Computed values

Crystal	Symmetry	Case	Theory	Remark	Result
clean, unpassivated diamond(100) (2 × 1) with non-buckled dimers	-	etch step XeF2(g) → F (on 1 C) + XeF (on 1 C) (XeF2 breaking its Xe-F bond), computational cell spanning 1.01 nm² in the surface plane	HSE06-D3(BJ)//r2SCAN+rVV10	not checked against measurements; r2SCAN+rVV10's magnetism here may be an artefact	activation barrier relative to the adsorbed reactants 0.27 eV; ΔE‡ measured from the separated reactants -0.05 eV; back-reaction barrier 2.76 eV; overall energy barrier (largest rise from any state to a later one) 0.27 eV
product complex of the gas-phase protolysis RuOF4 + (CH3)2NNH2 → RuO(CH3N(CH3)NH)F3 + HF	-	multiplicity: singlet	ωB97X-D3(BJ)	-	entropy minus the summed entropies of the isolated reactants, all at 1 bar and 298 K -162.7 J/(mol K); internuclear distance R(F–H) of the additional bond between the two reactant fragments 1.54 Å; Mayer bond order (MBO) of the additional F–H bond linking the reactants 0.13; sum of Hirshfeld charges on the atoms of the first reactant -0.43 e
bare (101̄0) face of GaN	-	surface Ga atom (bonded to 3 N, and to F of the adsorbate; 0.2 Å above the adsorbate-free surface's top heavy atom; one of 3 alike) beside reacted NF3 (split into N2 (with N from the slab, on Ga) and 3 × F (on Ga)), at a coverage of 1.01/nm²	r2SCAN ΔSCF on r2SCAN+rVV10 geometries	its lab check passed, but had no case like this; other products may be lower	XPS chemical shift of Ga 2p3/2 from the substrate component 0.83 eV; initial-state component of the Ga 2p3/2 binding energy shift with respect to the substrate line 0.28 eV; final-state term of ΔEB(Ga 2p3/2) relative to the substrate peak 0.55 eV
beta-silicon nitride	-	C–Si defect pair (C_N–Si_N), charge +1, spin 1/2, on the N site with 3 Si at a mean 1.73 Å and the N site with 3 Si at a mean 1.73 Å, about C1 symmetry, nucleus: Si with 3 N at 1.70 to 1.72 Å and 1 Si at 2.21 Å, 2.21 Å from the atom with the most spin	HSE06	this charge is never the stable one	net spin within the atom's Voronoi cell 0.036 electrons; Ns↑ − Ns↓ in the atom's PAW sphere 0.003 electrons; net p-electron spin within the atom's projector augmented-wave sphere 0.013 electrons; d-orbital spin population in the atom's PAW sphere 0.005 electrons
the reaction SiH3CH3* → SiH2CH3* + H* on Co/Si-terminated CoSi(100) precovered with 3.2 Me-amd per nm²	-	1.56 nm² cell, Me-amd: N,N'-dimethylacetamidinate	rev-vdW-DF2	the layer has a lower arrangement that the search missed	dTS(Si-H), breaking bond 2.58 Å; modulus of the imaginary harmonic frequency of the transition structure on a rigid slab 405 cm⁻¹; q_ads(TS), net Bader charge -0.59 e; ΔZPE‡ (forward) -0.04 eV
gaseous B(NH2)(NHtBu)2	-	name: aminobis(tert-butylamino)borane	PBE0-D3(BJ)//ωB97X-D3(BJ)	-	vertical ionization energy 7.64 eV
monoclinic HfO2	P21/c	Sn on Hf's site next to W on Hf's site, charge +1, spin 1/2, about C1 symmetry, nucleus: O with 1 W at 1.93 Å and 2 Hf at 2.17 Å, 1.93 Å from the atom with the most spin	r2SCAN on HSE06 geometries	in a test radical the isotropic part was over 25% off the all-electron value	isotropic hyperfine interaction with the oxygen-17 nucleus -0.50 MHz; axial component of the ¹⁷O hyperfine tensor, (A∥ − A_iso)/2 -5.87 MHz
gaseous MoF2Cl	-	name: chlorodifluoromolybdenum	binary-encounter-Bethe (BEB) theory on G0W0 levels//ωB97X-D3(BJ)	not checked against measurements	electron-impact total ionization cross section (TICS) at 70 eV 10.3 Å²; electron-impact total ionization cross section (TICS) at 100 eV 10.4 Å²; electron-impact total ionization cross section (TICS) at 200 eV 8.74 Å²; electron-impact total ionization cross section (TICS) at 500 eV 5.42 Å²; electron-impact total ionization cross section (TICS) at 1000 eV 3.36 Å²
5-atom Mg cluster on the clean TiSi₂ (C54) (001) surface	-	-	r2SCAN+rVV10	the thin slab distorts; the surface is metastable, as it has a lower form; this method missed its lab check; reactions weren't searched for, so a lower one may exist	energy of a surface-bond-breaking form relative to the ground-state intact form -0.49 eV
β-gallium(III) oxide	C2/m	Re incorporated on the Ga sublattice (Re_Ga), on Ga bonded to 6 O at 2.00 Å on average, magnetization 0 μB per cell at charge +4 and 1 μB per cell at charge +3, not the lowest-energy form at charge +4	DD-r2SCAN	such values missed their lab check	photon energy of vertical emission on electron capture at charge +4, if radiative 3.39 eV
initially bare Rh(111), after adsorbing 8.0 Br per nm²	-	reaction 1/2 Br2(g) → Br(surface), 0.75 nm² cell	rev-vdW-DF2//r2SCAN+rVV10	r2SCAN+rVV10 missed its lab check; r2SCAN+rVV10's magnetism here may be an artefact	ΔEr averaged over coverage from 0 to this value -1.62 eV; mean reaction energy between 5.4 nm⁻² and this coverage -0.68 eV
reaction Ru(chd)(CO)3(g) + 1/2 O2(g) → Ru(s) + C6H6(g) + 3 CO(g) + H2O(g)	-	chd: 1,3-cyclohexadiene	ωB97M-V with measured sublimation enthalpies	this method missed its lab check	ΔHr at 298 K -1.45 eV